| Crystal | Symmetry | System | Method | Remark | Result |
|---|---|---|---|---|---|
| monoclinic HgZnS2 | P2, #3 | [001] axis strained uniaxially by +1.2% | PBE | - | conduction-band effective mass 0.12 m0 |
| TiPBr | - | isolated sheet, -3% in-plane uniaxial strain perpendicular to the shortest lattice vector | PET-OMat-S (machine-learned potential) | - | elastic strain energy 12.48 meV atom⁻¹; uniaxial membrane stress (negative in compression) -4.899 N/m |
| trigonal Cd2AsI | P3m1, #156 | - | PBEsol+D3(BJ) | doubtful | polycrystalline shear modulus in the Voigt-Reuss-Hill approximation 4.46 GPa; Hill-averaged Young's modulus 12.78 GPa; c11 62.96 GPa; c12 49.31 GPa; c13 9.98 GPa; c33 41.88 GPa |
| orthorhombic KLaZr2O6 | Amm2, #38 | - | PBEsol | - | calculated direct gap Eg,dir 3.455 eV |